Calculated properties

amorphous Ga-Zn oxide (Ga:Zn = 2:1), O atom (neighbours Ga at 1.83 Å (which has 3 O), Ga at 1.89 Å (4 O), Zn at 2.13 Å (4 O); 3.15 Å from the defect) at an O vacancy holding one H (charge 0; as H on metal; the missing O was bonded to 3 Ga; nearest metals Ga at 1.7 Å, Ga at 1.9 Å, Ga at 2.2 Å, Zn at 3.1 Å and Ga at 3.1 Å) / HSE06 on r2SCAN geometries (remark: a learned potential made the glass; this form is never the stable one in HSE06) / net s spin on the atom (in its PAW sphere): 0.005 electrons / net p spin on the atom (in its PAW sphere): 0.041 electrons
bare Ru(0001) slab, Br atom (bonded to 3 Ru of the surface) of reacted HBr (split into Br (on Ru) and H (on Ru)), coverage = 0.99/nm2 / RPBE ΔSCF on r2SCAN+rVV10 geometries (remark: other products may be lower) / core-level Br 3d5/2 binding energy (from the Fermi level, calibrated to one measured line): 69.41 eV
rock salt AlN with Zn on 18.8% of the cation sites and compensating vacancies on 6.25% of the N sites, stress-free, one quasi-random Al39Zn9N45 cell / r2SCAN+rVV10 (remark: not checked against measurements) / lattice constant a: 4.099 Å
C$_{5}$H$_{7}$O$_{2}$⁻ anion in water, singlet; ligand, in any protonation state: acetylacetonate / ωB97M-V/SMD//B3LYP-D4 with 12 explicit outer waters / mean total intrinsic atomic orbital charge on the outer waters: -0.38 e
surface reaction P2(ads) → 2 P(ads) on Si-terminated WSi$_{2}$(112) (tetragonal phase) / optB88-vdW//rev-vdW-DF2 (remark: the same calculation in rev-vdW-DF2 missed its lab check; the surface itself rearranges) / activation barrier from the adsorbed reactant: 0.37 eV
β-Ga$_{2}$O$_{3}$, Ge$_\text{Ga}$-H$_\text{i}$, charge 0, at a 4-fold site of Ga, C1 symmetry, atom: the defect's H, with 1 Ge and 1 Ga as neighbours / r2SCAN meta-GGA / on-site force constant (stiffest axis, with all other atoms held): 14.7 eV/Å² / on-site force constant (middle axis, with all other atoms held): 6.80 eV/Å² / on-site force constant (softest axis, with all other atoms held): 4.37 eV/Å² / harmonic zero-point energy with H less that with D: 79 meV
cleavage of the Si-N bond in Si(NHSiH$_{3}$)$_{2}$(OH)-NHSiH$_{3}$ (Si3N4 cluster model) by aqueous HF in the presence of HCl, associative route in 1 M pre-associated etchant with 3 extra explicit solvent waters / ωB97M-V/C-PCM//B3LYP-D4 (remark: this method missed its lab check; ωB97M-V's Si-N barriers are far below those from measured etch rates) / Gibbs energy barrier at 25 °C (largest rise from the reactants or any minimum reached first): 44.0 kJ/mol / log10 of the Eyring rate per bond in s⁻¹ (25 °C, 1 mol/L of preassociated etchant): 5.1
Au_6 cluster supported on a WS$_{2}$ monolayer, lowest in energy among the flat-lying isomers / r2SCAN+rVV10 (remark: the flat form isn't level) / shortest Au-Au distance within the cluster: 2.64 Å / shortest distance to a surface S atom: 2.45 Å / net Bader charge on the cluster: -0.03 e / net Hirshfeld spin moment on the cluster: 0.0 μB / adhesion energy against the free cluster frozen in this shape (positive if bound): 2.60 eV